| Crystal | Symmetry | System | Method | Result |
|---|---|---|---|---|
| RhAuPb2(11-20) surface | No. 164 | sites: 2 | RPA, on RPBE's structures | adsorption energy of CO in the RPA -0.86 eV |
| Er4Mg7Ge6(100) surface | No. 12 | - | r²SCAN | surface energy 0.88 J/m² |
| Si3O3(PO4)2 | No. 1 | - | r2SCAN+rVV10 | volume 13.0 Å³ per atom |
| V6Ag3C4(0001) surface | No. 162 | slab: large | r²SCAN | adsorption energy of O by r2SCAN 1.83 eV |
| Sr19In2Sn19O40 | C2 | - | HSE06+D3 | theoretical band gap 1.00 eV |
| SrLa2O4 | No. 227 | - | HSE | theoretical band gap 5.16 eV |
| Li3Y5Te8 | No. 166 | - | r2SCAN+rVV10 | energy of formation -1.55 eV per atom |
| wolframite-type magnesium wolframate | - | H interstitial | derived from HSE06, and from the study of a defect (r2SCAN, against HSE06's band edges, with one trapped carrier's self-interaction removed), and from the study of a defect (r2SCAN, against HSE06's band edges) | formation energy of H⁺ at hydrogen's donor level 1.25 eV |
| GdRu2Si(110) surface | No. 63 | - | r²SCAN | surface energy 1.82 J/m² |
| Sr8Bi3SbTe2 | Pm | - | r2SCAN+rVV10 | energy of formation -1.31 eV per atom |
| Li2Zn5TiS8 | No. 81 | - | r²SCAN | bulk modulus 58 GPa |
| P-copper tungsten sulfide | - | - | r²SCAN | volume 22.8 Å³ per atom |
| ZnBeS2 | P41212 | - | DD-RSH-CAM with spin-orbit coupling | theoretical band gap 5.36 eV |
| ZrBe2(0001) surface | No. 191 | - | r2SCAN+rVV10 | surface energy 2.43 J/m² |
| InAlO3 | No. 33 | - | HSE | theoretical least direct gap 4.22 eV; theoretical band gap with spin-orbit coupling 4.19 eV; density 5.60 g/cm³; energy above competing phases 71 meV/atom |
| Sc5Hf5C2N8(01-120) surface | No. 166 | - | the study of adsorption in HSE06+D4 (starting from r2SCAN's structures) | adsorption energy of H by HSE06+D4 -0.37 eV |
| Mg5Ag9 | No. 51 | - | r²SCAN | shear modulus 17 GPa; Young's modulus 47 GPa |
| HfV2N3 | No. 71 | - | r²SCAN | largest atomic moment 1.53 μB; magnetisation 0.00 T; size of the spin polarisation at Fermi level 0.00 %; lead of parallel spins over the best other order -252 meV per magnetic atom |
| Ra4Te3 | No. 166 | - | r²SCAN | shear modulus 8 GPa; Young's modulus 20 GPa |
| W9C4(10-11) surface | No. 155 | - | r²SCAN | surface energy 2.88 J/m² |
| CsPb2BiSe2S2 | No. 166 | - | r2SCAN+rVV10 | shear modulus 23 GPa; Young's modulus 58 GPa |
| Zn4In6Se13 | No. 217 | - | r²SCAN | theoretical band gap 0.13 eV |
| Si2TeSe3 | No. 102 | - | r2SCAN+rVV10 | bulk modulus 31 GPa |
| Ta3WNS(001) surface | No. 99 | - | r2SCAN+rVV10 | surface energy 0.89 J/m² |